Calculated properties

compound  space group  case  functional  remark  result
amorphous In-Ga-Zn-O (In:Ga:Zn = 2:1:1)  -  In atom (bonded to 6 O; 3.15 Å from the defect) at interstitial H (charge -1; as H on metal; nearest metals Zn at 1.7 Å, In at 2.0 Å, Ga at 2.7 Å, In at 3.2 Å and In at 3.3 Å)  LAK on r2SCAN geometries  such values missed their lab check, which had only other elements; a learned potential made the glass; usually not the lowest form at this charge  ¹¹⁵In quadrupolar coupling constant C_Q 204 MHz
Si-doped Ge (Fd-3m, 8.1×10²⁰ cm⁻³, 1.85 at.% substitutional Si)  -  regularly spaced neutral dopants, constrained to the pristine r2SCAN cell, no SO coupling, CBM assigned to the L point  TASK on r2SCAN geometries  not checked against measurements  undoped-host Γ-valley offset EΓ − Ec -0.077 eV; change with doping in the energy of the zone-centre valley relative to the conduction band edge 0.022 eV; energy separation of the Δ valley at 0.81 ΓX from the conduction band edge in the undoped material 0.439 eV; shift in CB valley position relative to EC after doping, at 0.81 of the distance from the zone center to X -0.028 eV
zinc blende Si₀.₅Ge₀.₅  -  H at an interstitial site (Hᵢ), an ordered alloy, charge 0, spin 1/2, about C3v symmetry, nucleus: Si with 1 H at 1.58 Å and 4 Ge at 2.39 to 2.75 Å, 2.75 Å from the atom with the most spin  DD-PBE0 on HSE06 geometries  this charge is never the stable one; probably depends on the cell's size; sensitive to the k-mesh; rough, as it's sensitive to the k-mesh; the isotropic part lacks core polarization  Si-29 contact hyperfine constant -5.20 MHz; anisotropic ²⁹Si hyperfine constant b (A∥ = a + 2b) 0.30 MHz
clean Pt(111) surface  -  one impact of a neutral 14.3 eV Xe atom, projectile launched 45° from the normal, aimed to miss one top-layer platinum atom by 1.34 Å and another by 1.03 Å, 0 K substrate, depths taken from the highest host atom, negative above it  r2SCAN molecular dynamics  one trajectory, not a mean  change in potential energy ΔU at t = 1.3 fs -0.06 eV; change in potential energy ΔU at t = 16.5 fs -0.10 eV; change in potential energy ΔU at t = 30.6 fs -0.13 eV; change in potential energy ΔU at t = 44.7 fs -0.04 eV; change in potential energy ΔU at t = 59 fs 0.40 eV; change in potential energy ΔU at t = 73.6 fs 1.50 eV
amorphous In-Ga-Zn-O (In:Ga:Zn = 1:3:6)  -  Zn atom (bonded to 4 O; 2.87 Å from the defect) at interstitial H (charge -1; as H on metal; nearest metals Zn at 1.6 Å, Ga at 2.4 Å, Zn at 2.8 Å, Zn at 2.9 Å and Zn at 3.0 Å)  r2SCAN  such values missed their lab check; a learned potential made the glass; usually not the lowest form at this charge  ⁶⁷Zn C_Q -20.5 MHz; EFG asymmetry parameter η 0.42
the gas-phase dissociative ionization e⁻ + AsMe2Ph → AsMePh⁺ + CH3 + 2 e⁻  -  -  PBE0-D3(BJ)//ωB97X-D3(BJ)  not checked against measurements  thermodynamic threshold (T = 0 K) 9.78 eV
Ta3N5  Cmcm  B on N's site, on the 4c site with 4 Ta neighbours at a mean 2.14 Å  DD-RSH-CAM  -  shortest B–N bond length, q = +6 1.47 angstrom; displacement of B from the lattice site in charge state +6 3.20 angstrom; shortest B–N bond length, q = +5 1.47 angstrom; displacement of B from the lattice site in charge state +5 3.20 angstrom; shortest B–N bond length, q = +2 1.43 angstrom; displacement of B from the lattice site in charge state +2 2.30 angstrom
wurtzite Al₀.₆₇Sc₀.₃₃N with 2.08% B on the cation sublattice  -  zero external stress, random alloy modelled by one Al₃₁Sc₁₆BN₄₈ SQS  r2SCAN+rVV10  -  static dielectric tensor component ε11 = ε22 at constant strain (3 ∥ c) 9.55; static k value along c at fixed strain 13.72
InGaZnO₄  P2/m, #10  vacancy–H complex (v(Ga)–Hᵢ), ordered cations, spin moment of 1 μB in the +1 charge state and 0 μB in the 0 charge state  HISS  one charge is never the lowest (negative U)  configuration-coordinate difference ΔQ between the q = +1 and q = 0 equilibrium geometries 3.13 amu^½ Å; largest atomic displacement between the +1 and 0 charge states 0.16 angstrom
the gas-phase protolysis TiBr4 + CH3OH → Ti(CH3O)Br3 + HBr  -  -  ωB97M-V//ωB97X-D3(BJ)  this method missed its lab check on activation energies  activation enthalpy at 298 K relative to the separated reactants on the singlet surface 21.1 kJ/mol
an extra Si atom in amorphous TaC  -  relaxed from the largest voids, mean over sites  RPBE on r2SCAN geometries  not checked against measurements; a learned potential made the glass; the glass settled further at some sites  formation energy in the Si-rich limit (bulk Si reference) 0.18 eV
MoC  P-6m2  Co on Mo's site, rich limits set by the pure elements or spontaneous vacancies, ignoring other compounds  optB86b-vdW on r2SCAN geometries  not checked against measurements  Co impurity formation energy in the Mo-rich limit, referenced to bulk Co 2.37 eV; Co impurity formation energy in the C-rich limit, referenced to bulk Co 1.92 eV
Co + Au system (two neutral atoms in free space)  -  lowest unrestricted SCF solution located  scalar-relativistic Hartree-Fock  unlike r2SCAN's  number of unpaired electrons (nα − nβ) at r = 2.2 Å 4
interstitial O₂ in amorphous InGaZnO_x (In:Ga:Zn = 3:2:1)  -  charge -1, as a superoxide ion, with O bonded to In at 2.36 Å, In at 2.55 Å, and O bonded to Ga at 2.03 Å  r2SCAN  a learned potential made the glass  O–O bond distance 1.321 angstrom; largest harmonic vibrational wavenumber with only the defect atoms free to move 1182 1/cm; ⟨q_Bader⟩ of those O atoms -0.41 e
monoclinic ZrO2  P21/c  Re on Zr's site  HSE06  -  highest thermodynamically stable charge state 3 e; lowest value of q among the stable charge states -1 e
a free-standing (001) film of 6 cation layers cut from polar orthorhombic (Pca21) Hf0.5Zr0.5O2  -  polar axis c, Hf and Zr in alternate planes, at -3% biaxial strain, bare, faces named by its polarization as cut  r2SCAN+rVV10  not checked against measurements; the film left that phase as it relaxed, and what it became depends on the search  mean bond distance from O to its 2 nearest-neighbor cations at the surface the polarization points toward 2.01 angstrom; mean Bader charge of 2-coordinate oxygen at the positively polarised face -1.26 e; mean bond distance from O to its 4 nearest-neighbor cations at the surface the polarization points toward 2.23 angstrom; mean Bader charge of 4-coordinate oxygen at the positively polarised face -1.33 e
the aqueous cleavage of the Ge-O bond of Ge(GeH3)3-OGeH3 (a cluster model of germanium's native oxide) by OH⁻  -  3 further explicit waters, etchant at 1 mol/L, associative path  B3LYP-D4/C-PCM  this method missed its lab check; rough, as its top isn't a saddle  increase in Gibbs energy at 25 °C across the pair of points setting the barrier in ωB97M-V 45.5 kJ/mol
wurtzite Al₀.₆₇Sc₀.₃₃N(0001) film sandwiched between N-terminated NbN(111) electrodes under short-circuit conditions  -  8-cation-layer film, minority cations ordered in zigzag chains, NaCl-type NbN electrodes strained to the film's lattice, monodomain, sharp interfaces  r2SCAN+rVV10  this method missed its lab check; the electrode is strained by up to 5.0%; an electrode reconstructed; includes any change in the interface's bonding  n-type SBH difference between polarization states (away from minus toward the electrode) 0.11 eV; thick-film-scaled ΔΦB for electrons (P away from electrode − P toward electrode) 0.11 eV; λ_eff of the electrode/film interface 0.004 angstrom
*Mo(CH₂CHCH₂)₂ + *O → *Mo(CH₂CHCH₂) + *CH₂CH(CH₂)O on Mo(110)  -  -  harmonic transition-state theory on rev-vdW-DF2  this method missed its lab check on barriers; only an estimate, as no saddle converged  lg(kf/s⁻¹) at 200 °C, site-normalised, unit coverages -16.5; lg(kf/s⁻¹) at 300 °C, site-normalised, unit coverages -11.4; lg(kf/s⁻¹) at 400 °C, site-normalised, unit coverages -7.8; 300 °C reverse rate constant per site at unit coverages, log10(k/s⁻¹) 8.8
amorphous In-Ga-Zn-O (In:Ga:Zn = 3:1:2)  -  O atom (neighbours In at 2.07 Å (which has 5 O), In at 2.08 Å (4 O), In at 2.19 Å (6 O); 2.3 Å from the defect) at an O vacancy holding one H (charge +1; as H on metal; the missing O was bonded to 2 In and 1 Ga; nearest metals Ga at 1.8 Å, In at 2.2 Å, In at 2.4 Å, Ga at 3.4 Å and Zn at 3.5 Å)  r2SCAN  not checked against measurements; a learned potential made the glass; without the cell's charged background, about 0.2 eV higher per unit of positive charge; with the core hole its sign may differ  initial-state O 1s binding energy relative to the average for oxygen in the defect-free film -0.01 eV; initial-state oxygen 1s core-electron binding energy minus that of the same atom without the defect 0.49 eV
H_i near the a-HfO₂/a-SiO₂ interface  -  depth of 3.8 Å in amorphous HfO₂ from interface 1, 1 O neighbor(s) in charge state +1, 3 Hf neighbor(s) in charge state -1  r2SCAN  one site in one model; a metastable level in HSE06; the same calculation in HSE06 missed its lab check  Fermi level above the amorphous HfO₂ VBM at which charge states 0 and -1 have equal formation energy 1.15 eV
Ag  Fm3̄m, #225  fully relaxed (111)[112̄] shear deformation  r2SCAN  -  initial shear modulus 18.3 GPa
solid Sn(C12H26N2) (C12H26N2 has SMILES CC([N-]C(C)(C)C)C(C)[N-]C(C)(C)C)  -  molecular crystal in the P21/c structure, primitive cell of 8 formula units  r2SCAN-D4//rev-vdW-DF2  the same calculation in rev-vdW-DF2 missed its lab check on differences between like compounds  sublimation energy excluding zero-point and thermal contributions 91.2 kJ/mol; sublimation enthalpy at 298 K from the static energy with a −2RT correction 86.3 kJ/mol; D4 contribution to ΔE_sub (static) 63.9 kJ/mol
Zn + Hf system (two neutral atoms in free space)  -  lowest-energy state found, classical scattering from the repulsive branch, Zn incident on Hf at rest, as a function of laboratory energy  scalar-relativistic r2SCAN  not checked against measurements  nuclear stopping cross-section Sn(E) at E = 137 eV 231 eV Å²; nuclear stopping cross-section Sn(E) at E = 410 eV 444 eV Å²; nuclear stopping cross-section Sn(E) at E = 1366 eV 852 eV Å²; nuclear stopping cross-section Sn(E) at E = 4099 eV 1440 eV Å²
Si-doped monoclinic HfO₂ (P21/c) with 6.25% of cation sites substituted  -  lattice-matched to the polar phase's (111) plane under 0% biaxial strain, own minimum-energy orientation, cation disorder from a single Hf₃₀Si₂O₆₄ SQS  LDA  not checked against measurements; the monoclinic phase is strongly distorted  mean static dielectric constant at fixed strain 23.2; strain-clamped static permittivity along the film normal, long axis at ~55° and twofold axis at ~55° to the normal, normal within its acute angle 19.9; ε∞ (mean) 4.89; smallest eigenvalue of the static εr tensor at zero strain change 15.7; intermediate principal value of the clamped static dielectric tensor 22.3; highest principal static relative permittivity at constant strain 31.4
gas-phase reaction Zr(NMe2)4 → Zr(NMe2)3 + NMe2  -  -  PBE0-D3(BJ)  not checked against measurements  bond dissociation enthalpy at 298 K 350.6 kJ/mol; reaction entropy at 298 K and 1 bar 181 J/(mol K)
amorphous In-Ga oxide (In:Ga = 1:1)  -  O atom (bonded to 2 In and 1 Ga; 3.24 Å from the defect) at interstitial H (charge -1; as H on metal; nearest metals Ga at 1.8 Å, In at 2.0 Å, In at 2.7 Å, In at 3.1 Å and In at 3.4 Å)  HSE06 on r2SCAN geometries  such values missed their lab check; a learned potential made the glass; usually not the lowest form at this charge; includes a lasting rearrangement of the glass  ¹⁷O quadrupole coupling C_Q (eQV_zz/h) 5.56 MHz
TaAs  I4₁md, #109  self-supporting film (orientation (112), thickness 1.12 nm), 10-atomic-layer slab, asymmetrically terminated, topmost layer Ta, 300 K, J ∥ [11̄0]  PBEsol + non-self-consistent spin-orbit coupling on rescaled r2SCAN geometries  not checked against measurements; functionals differ widely on its moments  ballistic Landauer conductance per width 3.40 G₀/nm; ballistic conductance per unit cross-sectional area 0.236 ×10¹⁵ S/m²; bulk-normalized ballistic conductance per area 6.59; conductivity relative to bulk at the same constant relaxation time 2.78
I in place of one Sc atom 2.6 Å below the Al/Sc-terminated Al3Sc(111) surface  -  I relaxes off the site  BEEF-vdW on rescaled rev-vdW-DF2 geometries  the same calculation in rev-vdW-DF2 missed its lab check on pure metals; metastable, as a structure with a displaced host atom lies lower  substitution energy of I for Sc (I referenced to gas-phase HI minus ½ H₂, Sc to solid Sc) 3.51 eV; energy of segregation from the corresponding site 4.9 Å deep to this site (negative if favorable) -2.00 eV
alpha-Al₂O₃  -  H–O complex (Hᵢ–Oᵢ), charge 0, spin 1/2, about C1 symmetry, nucleus: H with 1 O at 1.00 Å, part of the defect, 2.29 Å from the atom with the most spin  HSE06  this charge is never the stable one  smallest-magnitude principal value of the ¹H hyperfine tensor 16.5 MHz; ¹H principal hyperfine coupling constant (intermediate in magnitude) -27.9 MHz; largest-magnitude principal value of the ¹H hyperfine tensor -50.8 MHz
zinc blende BN  -  Cr at the B position (Cr(B)), defect charge +1, spin moment 2 μB, concentration 1·10²⁰ cm⁻³, neglecting scattering by free electrons and holes  r2SCAN + T-matrix and Boltzmann transport  this method missed its lab check on dopants that give free carriers; leaves out scattering by the defect's spin or reorientation  κL (300 K, defect mass perturbation only) 387 W/m-K
amorphous In-Ga-Zn-O (In:Ga:Zn = 5:1:3)  -  In atom (neighbours O at 2.04, 2.05, 2.05, 2.24 and 2.51 Å; nearest metal Ga at 3.22 Å; 2.28 Å from the defect) at an O vacancy (charge +2; the missing O was bonded to 3 In and 1 Zn; nearest metals In at 2.3 Å, In at 2.7 Å, Zn at 2.7 Å, In at 2.8 Å and In at 3.4 Å)  LAK on r2SCAN geometries  such values missed their lab check, which had only other elements; a learned potential made the glass; includes a lasting rearrangement of the glass  ¹¹⁵In quadrupolar coupling constant C_Q 356 MHz; EFG asymmetry parameter η 0.60